La4Sb2N2S [C2/m]
functional: r²SCAN+rVV10
remark: metallic, and in good metals electrons carry most of the heat
ratio of bulk to shear moduli (K/G): 1.71
longitudinal speed of sound: 3.51 km s⁻¹
shear sound velocity: 2.01 km s⁻¹
average speed of sound: 2.24 km s⁻¹
Debye temperature TD: 222 K
minimum lattice thermal conductivity: 0.46 W/(m·K)

Rb2BeCl4 [P21/m]
functional: HSE06
computed minimum direct band gap: 6.87 eV
computed band gap with SOC: 6.85 eV

Ag2 Ba1 Mg1 [R-3m]
functional: r²SCAN
ε2^inter(0.5 eV): 38
ε2^inter(0.75 eV): 30
ε2^inter(1 eV): 26
ε2^inter(1.25 eV): 18
ε2^inter(1.5 eV): 15
ε2^inter(2 eV): 6.2

H9 K1 Mn1 Na1 [Pnma]
functional: HSE06
computed band gap: 5.53 eV

double perovskite Ba2MnMoO6
functional: r²SCAN+U
average Ba Bader charge: 1.61 e
average Mn Bader charge: 1.57 e
average Mo Bader charge: 2.88 e
average O Bader charge: -1.28 e

Sc2ZrPt2 [P4/mbm]
functional: r²SCAN
average Sc Bader charge: 1.62 e
average Zr Bader charge: 0.98 e
average Pt Bader charge: -2.11 e

As2 B1 Fe1 O6 [C2/c]
functional: r²SCAN+U+rVV10
average spin moment per Fe atom including induced moments: 5 μB

Ge2 Ni4 Sr1 [I4/mcm]
functional: r²SCAN
cell volume per atom: 14.7 Å³ per atom

Rb2LiNp2Se6 [C2/m]
functional: r²SCAN+rVV10
electron DOS effective mass: 5.9 m_0
effective DOS Nc (T = 300 K): 3.6e+20 cm^-3
energy offset of the next same-spin conduction band: 0.08 eV
hole effective mass mp*: 4.3 m_0
mh* (DOS): 5.5 m_0
effective density of states in the valence band at 300 K: 3.2e+20 cm^-3

As2 Co1 Sc3 [Pnma]
functional: r²SCAN
electronic density of states at the Fermi level N(EF): 0.33 per eV per atom

CaRuPtGe2 [I-4m2], 99Ru Mössbauer spectrum
functional: r²SCAN
chemical isomer shift of Ru relative to ruthenium metal: -0.57 mm/s
quadrupole coupling eQV_zz at the Ru site: -0.22 mm/s
electric field gradient (EFG) Vzz at ruthenium nuclei: -2.84 ×10²¹ V/m²
asymmetry parameter of the electric field gradient at Ru: 0.00

As1 O6 V1 Zn1 [P-31c]
functional: r²SCAN shifted to the HSE06 gap
ordinary refractive index at 589 nm: 2.66
refractive index nc at 589 nm: 2.44